IrB3 (space group P-6m2, no. 187), (11-20)-oriented surface, t_film = 4.4 Å by r²SCAN+D3(BJ)+SOC => E_vac − E_F 5.35 eV
HoTiGe (space group P4/nmm, no. 129), (001)-oriented surface, t_film = 7.6 Å by PBEsol => E_vac − E_F 2.81 eV
YCuPb, (10-10) surface slab, about 8 Å thick, with gold in place of the outermost copper by MS0 => E_vac − E_F 4.73 eV
BaRhPtIn2 (space group P4/nmm), (100) surface, 9.3 Å film by HSE06 => E_vac − E_F 3.42 eV
PdPtGe (space group P4/nmm, no. 129), (100)-oriented surface, t_film = 5.7 Å by MS-B86bl => E_vac − E_F 4.67 eV
NbNi4 (space group Imma, no. 74), (001)-oriented surface, t_film = 18.3 Å by HSE06 => E_vac − E_F 4.60 eV
YZrZn2 (space group Fm-3m, no. 225), (110)-oriented surface, t_film = 9.6 Å by r2SCAN => E_vac − E_F 3.70 eV
CdI2, neutral Cd vacancy in a sheet, supercell size: 36 atoms by LDA => E_vac − E_F 6.21 eV